Q: What does r2SCAN give for InIr2Si (space group P2/m)?
A: The real part of the dielectric function at 633 nm is 5.9 and the imaginary part of the relative permittivity at 633 nm is 14.

Task: estimate the r2SCAN result for Pd3Ti2 (space group C2/m).
Answer: G 49.5 GPa, modulus of elasticity 135 GPa, ν 0.37, calculated density 9.01 g/cm³, bulk modulus 167 GPa and Ranganathan–Ostoja-Starzewski anisotropy index 2.2